Computed values

ordered SrTe$_{0.25}$Se$_{0.75}$ (P4/mmm) / DFT-r2SCAN / hole mass (harmonic mean over directions) 0.431 m_e